First-principles data

With HSE06, we obtain for Hf-site W (W_Hf) in monoclinic hafnium oxide (charge -1, spin 3/2, about C1 symmetry, nucleus: Hf with 7 O at 2.04 to 2.24 Å, 3.41 Å from the atom with the most spin) (remark: hardly checked against measurements for such a metal; the isotropic part lacks core polarization) a ¹⁷⁷Hf A-tensor eigenvalue of smallest magnitude of 4.48 MHz, a ¹⁷⁷Hf principal hyperfine coupling constant (middle by magnitude) of 4.73 MHz and a ¹⁷⁷Hf HFC principal value A_ii (greatest in magnitude) of 4.99 MHz.